Computed values

With DFT (r2SCAN), we obtain for the (211) surface of Ti3Pd in Pm-3n a surface energy of 2.05 J/m^2.
Calculations on the (110) surface of Sc$_{11}$Ge$_{10}$ in I4/mmm, no. 139 with DFT (r2SCAN) yield a surface energy of 1.31 J/m^2.